DFT results

α-cristobalite SiO2(101) with 4.9 single silanols per nm², etch step (*O)3SnF + HF(g) → (*O)2SnF2···*OH (HF adding across the Sn-O back bond; Sn in place of the reacting Si atom), 1.63 nm² cell / HSE06-D3(BJ)//r2SCAN+rVV10 with a CCSD(T) cluster correction (remark: not checked against measurements; a lower adsorbed state, with the proton already passed, may exist) / binding energy of the reactant to the surface (negative if bound): -0.38 eV
clean Ge(001)-2×1, reaction PH3(g) → PH2* + H* (dissociative adsorption) at the two atoms of one dimer (bare Ge and bare Ge), 2.56 nm² cell / RPBE//r2SCAN+rVV10 (remark: not checked against measurements) / binding energy before reaction (negative if bound): -0.40 eV / E(product) − E(separated reactants): -0.84 eV
Si(111) with a full layer of H, one on each top Si atom, etch step (*Si)GeHF2 + H2O(g) → *SiH + GeHF2(OH)(g) (H2O breaking the last Ge-Si back bond), 1.15 nm² slab cell / ωB97M-V//r2SCAN+rVV10 (remark: not checked against measurements) / initial-state adsorption energy E_ads (negative values indicate binding): -0.29 eV / ΔE_rxn (separated reactants → separated products): 0.13 eV / E(adsorbed products) − E(separated reactants): -0.09 eV / desorption energy (E_des) of the gas-phase product: 0.22 eV
H/Si(001)-(2×1), H-covered everywhere but the reaction site, reaction Si2H6(g) → SiH3* + SiH3* (dissociative adsorption) at the two atoms of one dimer (bare Ge and bare Ge), in-plane supercell area 2.36 nm² / RPBE//r2SCAN+rVV10 (remark: not checked against measurements) / binding energy before reaction (negative if bound): 0.17 eV / E(product) − E(separated reactants): -1.33 eV
adsorbate-free m-HfO2(-111), etch step ClF3(g) → ClF (on 1 O) + 2 F (each on 1 Hf) (ClF3 breaking its Cl-F bond), 1.31 nm² slab cell / ωB97M-V//r2SCAN+rVV10 (remark: not checked against measurements) / initial-state adsorption energy E_ads (negative values indicate binding): -0.88 eV / energy of the product relative to the separated reactants: -4.00 eV